At the DFT (r2SCAN) level, an In atom (bonded to 6 O; 3.56 Å from the defect) at interstitial H (charge -1; as H on metal; nearest metals Zn at 1.7 Å, In at 1.8 Å, Zn at 2.9 Å, Ga at 3.2 Å and In at 3.4 Å) in a-InGaZnO4 cooled at a rate of 270 × 10¹² K/s (remark: not checked against measurements; a learned potential made the glass; usually not the lowest form at this charge; includes a lasting rearrangement of the glass; without the cell's charged background, about 0.2 eV higher per unit of positive charge; with the core hole its sign may differ) shows an In 1s BE shift (initial state only) vs. mean In BE of the defect-free film of -0.12 eV and an initial-state In 1s core-level shift (CLS) from the same atom's binding energy in the pristine structure of -0.24 eV.